[RPBE] monoclinic Cu1 Te4 V2(001) surface (Pm, No. 6), slab: large: CO adsorption energy (RPBE) = -0.961 eV
[RPBE] monoclinic Co1 Ge2 Zr2(20-1) surface (C2/m, No. 12): CO adsorption energy (RPBE) = -1.44 eV